crystal	space group	system	method	magnetic moment [μB/atom]
Mn3Co3Sn2	P-4m2	(001) biaxial strain, ε = -2.4%	PBE	1.51
Hf9Cr4P	P63/mmc	-	PBE	0.00
GdYBi2	R-3m	on the lattice of GdYSb2	PBE	1.74
SrMnCO2	Pmmm	uniaxial strain ε = -1% along [100]	r2SCAN	0.00